DFT results

r²SCAN molecular dynamics run on Cl/TiN(100) at a coverage of 5.6 atoms/nm² on the initially bare surface, recoil ejection of TiCl from the surface, COM kick to TiCl along the outward normal, E_recoil = 8.294 eV, 5 Ti-N bonds to slab, group's Ti at depth 2.25 Å from topmost atom, A_cell = 0.71 nm², T = 0 K, one run finished: m(TiCl) within the atomic spheres at t = 13.46 fs = 0.00 μB, m(TiCl) within the atomic spheres at t = 24.62 fs = 0.68 μB, m(TiCl) within the atomic spheres at t = 39.5 fs = 1.24 μB, m(TiCl) within the atomic spheres at t = 59.07 fs = 1.63 μB, m(TiCl) within the atomic spheres at t = 87.14 fs = 1.81 μB, m(TiCl) within the atomic spheres at t = 118.01 fs = 1.80 μB